First-principles data

(-111)-oriented monoclinic HfO2 after surface hydroxylation (2.3 × 10¹⁴ terminal and 2.3 × 10¹⁴ bridging OH groups/cm²), Cr atom (in C5CrO5; bonded to 5 C, and to O of the surface) of the adsorbed product of the step Cr(CO)6 → Cr(CO)5* + CO, surface coverage 0.76 nm⁻² / r2SCAN ΔSCF on r2SCAN+rVV10 geometries (remark: not checked against measurements; the product may have lower forms; less sure for a transition metal in a compound) / ΔBE(Cr 2p3/2) vs. gas-phase Cr(CO)6 (reference Cr bonded to 6 C) -1.32 eV / Cr 2p3/2 XPS shift due to initial-state effects, relative to Cr with 6 bonded C neighbors in Cr(CO)6 vapor -0.32 eV / final-state component ΔE_final of the Cr 2p3/2 shift from Cr bonded to 6 C in Cr(CO)6 gas -1.00 eV